{"formula": "exchange reaction GaH(C2H5)2(g) + SiH4(g) → GaH2(C2H5)(g) + SiH3CH2CH3(g)", "xc": "transition-state theory with Eckart tunneling on PW6B95-D3(BJ)//ωB97X-D3(BJ)", "remark": "not checked against measurements", "decadic logarithm of the reaction rate constant in cm³ per molecule per second at 100 °C in the high-pressure limit": -29.0, "decadic logarithm of the reaction rate constant in cm³ per molecule per second at 200 °C in the high-pressure limit": -25.9, "decadic logarithm of the reaction rate constant in cm³ per molecule per second at 300 °C in the high-pressure limit": -23.8, "decadic logarithm of the reaction rate constant in cm³ per molecule per second at 400 °C in the high-pressure limit": -22.3}
{"formula": "hexagonal La2O3", "sg": "P-3m1", "case": "Ge on La's site next to Si on La's site, charge +1, spin 1/2, about C1 symmetry", "xc": "r2SCAN on HSE06 geometries", "remark": "this charge is never the stable one", "total spin population on the Ge atoms [electrons]": 0.48, "total spin population on the La atoms [electrons]": 0.03, "total spin population on the O atoms [electrons]": 0.49, "total spin population on the Si atoms [electrons]": 0.00}
{"formula": "Ru(0001) with 4.0 O/nm² on the terrace", "case": "etch step *RuO3 + *O → RuO4(g) (the Ru is an adatom, and takes O from the terrace), periodic surface cell, 1.01 nm² in area", "xc": "rev-vdW-DF2//r2SCAN+rVV10", "remark": "not checked against measurements; other bonds change too", "E_rxn to the isolated products [eV]": 4.52, "reaction energy to the adsorbed products, before desorption [eV]": 0.76, "E_des(product) [eV]": 3.76, "energy to desorb the gaseous product from its lowest-energy adsorbed form found [eV]": 3.97}
{"formula": "amorphous In2O3", "case": "O atom (neighbours In at 2.06 Å (which has 5 O), In at 2.08 Å (5 O), In at 2.08 Å (5 O); 2.52 Å from the defect) at an O vacancy (charge +2; the missing O was bonded to 4 In; nearest metals In at 2.4 Å, In at 2.4 Å, In at 2.4 Å, In at 2.5 Å and In at 3.1 Å)", "xc": "r2SCAN with half a core hole", "remark": "such values missed their lab check; a learned potential made the glass", "E_onset(with defect) − E_onset(without defect) for the same atom's O K-edge absorption [eV]": -0.32, "O K-edge XANES centroid shift (same atom, with defect minus without) [eV]": 0.19}
{"formula": "N2O adsorbed on CH2CHCHCH2-precovered Mo(110) with 1.8 CH2CHCHCH2 per nm²", "case": "slab area 1.12 × 10⁻¹⁴ cm² per cell", "xc": "rev-vdW-DF2", "remark": "the layer rearranges into a higher form than its reference, and a lower one may exist; an adsorbed state may be short-lived; it may split as it lands; the layer has a lower arrangement that the search missed", "nearest surface Mo distance from adsorbate N [angstrom]": 2.06, "nearest surface Mo distance from adsorbate O [angstrom]": 1.99, "internal N-N bond length of the adsorbate [angstrom]": 1.35, "intramolecular N–O bond length of the adsorbed species [angstrom]": 1.48}
{"formula": "reaction Co(Me-amd)2* → Co(CH3NC(CH3)NCH2)(Me-amd)* + H* on Co/Si-terminated CoSi(100) precovered with 3.8 I per nm²", "case": "1.56 nm² cell, Me-amd: N,N'-dimethylacetamidinate", "xc": "r2SCAN+rVV10//rev-vdW-DF2", "remark": "the same calculation in rev-vdW-DF2 missed its lab check on clean surfaces' barriers; the barrier may be far too high, as the path may not begin at the reactant's lowest pose; the search may have missed a lower arrangement of the layer; any barrier to entering the layer is left out; the slab's lower magnetic state isn't used; may be bound too weakly, as this method favours another spin", "E_a,app (from the gas-phase reactant) [eV]": -3.07}
{"formula": "V_OH defect (one H inside an O vacancy) in a-In-Ga-Sn-O with In:Ga:Sn = 1:1:1", "case": "mean over sites, E_F = E_CBM, vs. ½O2 and ½H2", "xc": "DD-PBE0", "remark": "a learned potential made the glass; not checked against measurements", "charged-state formation energy (q = +1) [eV]": 3.70}
{"formula": "monoclinic HfO2", "case": "tantalum atom occupying a hafnium lattice site complexed with the hydrogen interstitial (Ta_Hf–H_i), spin magnetic moments of 0 and 1 μB in charge states 0 and -1, respectively", "xc": "HISS", "ΔQ in the one-dimensional configuration coordinate diagram (0/-1) [amu^½ Å]": 1.87, "maximum atomic displacement between charge states 0 and -1 [angstrom]": 0.19}
{"formula": "amorphous InZnO_x (In/Zn = 5/1)", "case": "O atom (bonded to 4 In; 3.53 Å from the defect) at interstitial H (charge -1; as H on metal; nearest metals In at 1.9 Å, In at 2.0 Å, In at 2.9 Å, In at 3.1 Å and In at 3.3 Å)", "xc": "r2SCAN", "remark": "not checked against measurements; a learned potential made the glass; usually not the lowest form at this charge; includes a lasting rearrangement of the glass; without the cell's charged background, about 0.2 eV higher per unit of positive charge; with the core hole its sign may differ", "initial-state O 1s core-level shift (CLS) from the mean O binding energy in the defect-free film [eV]": -0.06, "initial-state O 1s core-level binding energy shift relative to the same atom in the defect-free structure [eV]": 0.14}
{"formula": "SiHCl3(ads) → SiHCl2(ads) + Cl(ads) on iPr-dad-precovered (0.6 nm⁻²) Ni/Si-terminated NiSi(111)", "case": "1.54 nm² cell, iPr-dad: 1,4-diisopropyl-1,4-diazabutadiene", "xc": "harmonic transition-state theory on optB88-vdW//rev-vdW-DF2", "remark": "the same calculation in rev-vdW-DF2 missed its lab check on clean surfaces' barriers; the path may rise further; any barrier to entering the layer is left out; only an estimate, as no saddle converged", "log10 of the reactive sticking probability at 300 °C, assuming no blocking by the layer": -1.7}
{"formula": "MgAl2O4 spinel", "case": "manganese interstitial (Mn_i)", "xc": "DD-RSH-CAM", "remark": "a lower state may be missing; the carriers may be the host's own; a charge may not be stable; a further charge may be stable; this method missed its lab check", "most positive stable charge [e]": 5}
{"formula": "trivalent Si center back-bonded to two Si atoms and one O atom near the Si(001)/Al2O3 interface", "case": "0.6 Å into the Si from interface 2, the lower (001) face of Si against Al2O3, total charge 0, reaction: Si-H + HF → Si-F + H2", "xc": "HSE06", "remark": "one path at one site in one model; not checked against measurements", "ΔE‡ (forward) [eV]": 0.49, "E_a,rev [eV]": 1.53, "energy of reaction (final minus initial state) [eV]": -1.04}
{"formula": "amorphous GaZnO_x (Ga/Zn = 5/1)", "case": "O atom (neighbours Ga at 1.80 Å (which has 4 O), Ga at 1.83 Å (4 O); 2.47 Å from the defect) at interstitial H (charge -1; as H on metal; nearest metals Ga at 1.6 Å, Ga at 1.6 Å, Ga at 2.9 Å, Ga at 3.0 Å and Ga at 3.3 Å)", "xc": "HSE06 on r2SCAN geometries", "remark": "such values missed their lab check; a learned potential made the glass; usually not the lowest form at this charge; the sign means little, as η is near 1", "electric quadrupole coupling constant C_Q of the O-17 nucleus [MHz]": 5.15, "η_Q": 1}
{"formula": "Cl-covered Si0.5Ge0.5(100) surface (2×1, 1 Cl on each dimer atom)", "case": "etch step (*Si)GeCl3 → *SiCl + GeCl2(g) (GeCl2 leaving; once the site has reacted with 2 HCl), at the Ge initially coordinated to three Cl (2.15, 2.15, 2.15 Å) and one Si (2.43 Å), cleavage of its 2.15 and 2.43 Å bonds, 1.22 nm² surface cell", "xc": "r2SCAN+rVV10", "remark": "not checked against measurements; includes the strain of a crowded layer; may include the relief of strain in an etched pit; one random arrangement of the alloy", "reaction energy to the adsorbed products, before desorption [eV]": -0.12}
{"formula": "α-cristobalite SiO2(101) with 4.9 single silanols per nm²", "case": "reaction O-H* + Co(MeCp)2 → O-Co(MeCp)* + MeCpH (first ligand exchange), 1.63 nm² cell", "xc": "HSE06-D3(BJ)//r2SCAN+rVV10", "remark": "r2SCAN+rVV10 missed its lab check on barriers; a spin crossing wasn't calculated", "surface reaction barrier from the adsorbed reactant, E_act [eV]": 1.37, "transition-state energy relative to the separated reactants [eV]": 0.47, "reverse activation barrier with an intermediate as starting state [eV]": 0.14}
{"formula": "diffusion of the O vacancy along the (01-12) twin boundary in corundum Al2O3", "case": "with charge 0", "xc": "DD-PBE0", "remark": "the same calculation in r2SCAN missed its lab check; not relaxed in its magnetic state", "energy barrier to migration along [01-1-1] [eV]": 3.66, "minimum migration barrier over directions, relative to the bulk value [eV]": -1.27, "migration barrier in the easiest direction minus the bulk's, plus the segregation energy [eV]": -1.39}
{"formula": "ordered Hf0.5Zr0.5O2", "sg": "Pc", "case": "tungsten atom occupying a hafnium lattice site complexed with the hydrogen interstitial (W_Hf–H_i), N↑ − N↓ equivalent to 1 μB at q = -2 and 0 μB at q = -3, higher-lying local minimum at q = -3", "xc": "DD-r2SCAN", "remark": "such barriers missed their lab check, and real ones can be far lower", "classical electron-capture energy barrier from the crossing of the configuration-coordinate curves, initial charge -2 [eV]": 0.01, "Marcus activation energy for electron capture by the defect in charge state -2 [eV]": 0.01}
{"formula": "bare 4H-SiC(11-20)", "case": "C atom (bonded to 2 H, C and S) of intact adsorbed EtSH, coverage 0.93 per nm²", "xc": "HSE06 ΔSCF on r2SCAN+rVV10 geometries", "remark": "its lab check passed, but had no case like this; at best metastable, as a reacted form is lower; less sure, as electrons probably drifted into a level that the hole pulls down", "C 1s BE (vs. E_vac of the adsorbate-free surface, one-point calibration to experiment) [eV]": 291.30, "ΔE_B(C 1s) relative to the substrate line [eV]": 3.41}
{"formula": "single silver adatom supported on monolayer HfSe2 in the 1T phase", "xc": "transition-state theory on r2SCAN+rVV10", "remark": "this method missed its lab check on barriers; may depend on the cell and k-mesh", "rate constant k_hop(25 °C) per path, easiest direction [s⁻¹]": 3.7e+08, "rate constant k_hop(100 °C) per path, easiest direction [s⁻¹]": 2e+09, "rate constant k_hop(250 °C) per path, easiest direction [s⁻¹]": 1.4e+10, "rate constant k_hop(400 °C) per path, easiest direction [s⁻¹]": 4e+10}
{"formula": "inverse spinel Zn2SnO4", "sg": "P4_122", "case": "tungsten atom occupying a tin lattice site (W_Sn), dopant-favourable growth limit, (Δμ_W, Δμ_Sn) = (-1.16, 0) eV with respect to the elements", "xc": "r2SCAN with HSE06 band edges", "remark": "not checked against measurements", "E_form at the VBM (q = +2) [eV]": -4.64, "ΔH_f (E_F = E_VBM + E_g/2) [eV]": -1.37}
{"formula": "ion-pair production in the gas phase (e + HfF4(PH3) → PH3⁺ + HfF4⁻ + e)", "xc": "CCSD(T)//ωB97X-D3(BJ)", "remark": "not checked against measurements", "0 K thermochemical limit for the reaction [eV]": 9.81}
{"formula": "sublimation Ga2(C2H6NO)2(Et)4(s) → Ga2(C2H6NO)2(Et)4(g) (C2H6NO has SMILES NCC[O-])", "case": "molecular solid, space group: P21/c, formula units per primitive cell: 2, packing: hypothetical, from the Al analog", "xc": "rev-vdW-DF2", "remark": "this method missed its lab check on differences between like compounds; probably too high, as the crystal has no thermal expansion or disorder", "entropy change on sublimation at 298 K and 1 bar [J/(mol K)]": 253}
{"formula": "breakdown of CH3OH* into CH3* and OH* on an Ir(111) surface carrying a preadsorbed Cl layer of 7.8 atoms per nm²", "case": "slab area 1.03 × 10⁻¹⁴ cm² per cell", "xc": "harmonic transition-state theory on rev-vdW-DF2", "remark": "this method missed its lab check on clean surfaces' barriers; the search may have missed a lower arrangement of the layer; a lower path, on which other bonds change too, may exist", "log10 of the reactive sticking probability at 300 °C, assuming no blocking by the layer": -22.0}
{"formula": "amorphous InZnO_x (In/Zn = 1/5)", "case": "Zn atom (bonded to 4 O; 3.91 Å from the defect) at an O vacancy holding two H (charge +2; as one H on metal and a hydroxyl; the missing O was bonded to 4 Zn; nearest metals Zn at 1.7 Å, Zn at 2.0 Å, Zn at 2.2 Å, Zn at 2.6 Å and In at 3.1 Å)", "xc": "r2SCAN", "remark": "such values missed their lab check; a learned potential made the glass; includes a lasting rearrangement of the glass", "QCC C_Q for Zn-67 [MHz]": -13.4, "η_Q": 0.25}
{"formula": "ZB GaAs", "case": "tungsten interstitial (W_i), charge +2, spin 1, about C3v symmetry, nucleus: As with 4 Ga at 2.46 to 2.55 Å and 1 W at 2.85 Å, 2.85 Å from the atom with the most spin, mean of 3 alike", "xc": "HSE06", "remark": "the isotropic part lacks core polarization; in a test radical the isotropic part was over 25% off the all-electron value", "A_iso(⁷⁵As) [MHz]": -4.17, "b(⁷⁵As) (anisotropic hf term, A∥ = a + 2b) [MHz]": 6.58}
{"formula": "amorphous InGaZnO4 with a low mass density of 5.24 g cm⁻³", "case": "O atom (bonded to 2 Ga and 1 Zn; 3.08 Å from the defect) at an O vacancy with one H 2.5 Å away (charge -1; as H on metal; the missing O was bonded to 2 In and 2 Zn; the metals nearest to the vacant site are In at 1.7 Å, Zn at 1.8 Å, In at 2.1 Å, Zn at 2.3 Å and Ga at 3.4 Å)", "xc": "r2SCAN", "remark": "such values missed their lab check; a learned potential made the glass; it may ionize in a larger cell; metals trap two of the electrons, and in HSE06 such forms are almost never as stable as charge +1", "electric quadrupole coupling constant C_Q of the O-17 nucleus [MHz]": 5.23, "η_Q": 0.83}
{"formula": "bridged organosilica glass (SiCOH) with 25% CH2 and 75% O bridges (simulated as Si32C16O48H32)", "case": "reaction Si-O + H2S → Si-SH + H-O of one molecule with one Si-O bond, for one 1.63 Å Si–O bond selected for low transition-state energy, attacked Si coordinated by 3 O and 1 C, leaving O by 2 Si, Si–O–Si angle 138°", "xc": "r2SCAN+rVV10", "remark": "this method missed its lab check on reaction energies; the glass is a bond-switching model", "free energy change of the reaction at 25 °C with every gaseous species at 1 bar [eV]": 1.60, "free energy change of the reaction at 400 °C with every gaseous species at 1 bar [eV]": 2.21, "free energy change of the reaction at 900 °C with every gaseous species at 1 bar [eV]": 2.98}
{"formula": "reaction of BHBr2 with H2 to form BH2Br and HBr in the gas phase", "xc": "ωB97M-V//ωB97X-D3(BJ)", "remark": "this method missed its lab check on activation energies", "singlet TS enthalpy relative to isolated reactants (T = 298 K) [kJ mol⁻¹]": 118.9}
{"formula": "DB_Si (Ge2O back-bond configuration) near the Si0.75Ge0.25(001)/SiO2/HfO2 interface (Si0.75Ge0.25 at the in-plane lattice constant of Si)", "case": "0.4 Å into the Si0.75Ge0.25 from interface 4, the lower (001) face of Si0.75Ge0.25 against SiO2, total charge 0, reaction: Si• + HF → Si-F + H", "xc": "HSE06", "remark": "one path at one site in one model; the molecule starts bonded to another atom; the released atom ends up bonded, not free; an end point may not be fully relaxed; the path dips below its start; not checked against measurements", "energy of reaction (final minus initial state) [eV]": -1.15}
{"formula": "a-InGaZnO (In:Ga:Zn = 3:2:1)", "case": "O atom (bonded to 2 In and 1 Ga; 3.86 Å from the defect) at interstitial H (charge -1; as H on metal; nearest metals Zn at 1.7 Å, In at 2.0 Å, Ga at 3.0 Å, In at 3.3 Å and Zn at 3.4 Å)", "xc": "HSE06 on r2SCAN geometries", "remark": "such values missed their lab check; a learned potential made the glass; usually not the lowest form at this charge; includes a lasting rearrangement of the glass", "electric quadrupole coupling constant C_Q of the O-17 nucleus [MHz]": 4.98}
{"formula": "F-terminated Ge(100)-(2×1), one F per dimer atom", "case": "etch step (*Ge)2GeF2 + Br(g) → (*Ge)GeBrF2 + *Ge• (Br• breaking the Ge-Ge back bond; once the site has reacted with 1 F2), periodic surface cell, 1.28 nm² in area", "xc": "r2SCAN+rVV10", "remark": "not checked against measurements; a structure isn't fully relaxed; its electronic state is in doubt; without the halogen atom's spin-orbit coupling", "ΔE_rxn (separated reactants → product) [eV]": -1.33}
{"formula": "bare monoclinic ZrO2(001)", "case": "ordered monolayer of the sulfonic acid C8H18O3S (R-SO3H → RSO3* + H*, R = octyl, H* on a surface anion), 2.48 molecules per nm², 2 per cell", "xc": "rev-vdW-DF2", "remark": "this kind of calculation missed its lab check; includes a rearrangement of the surface", "height of the monolayer's topmost atom above that of the uncoated surface, excluding hydrogen atoms [angstrom]": 6.8}